r2SCAN meta-GGA run on Sc₂WO₅ (space group Pbca) finished: formation energy from the elements = -3.1 eV atom⁻¹
r2SCAN meta-GGA run on LiCoPd₂Be₂ (space group P4/mmm) finished: formation energy from the elements = -0.4 eV atom⁻¹
r2SCAN+U run on LaTi₃O₆ (space group P2₁/c) finished: formation energy from the elements = -3.3 eV atom⁻¹
r2SCAN+U run on Ba4Mo2TcO12 (space group R-3m) finished: formation energy from the elements = -2.6 eV atom⁻¹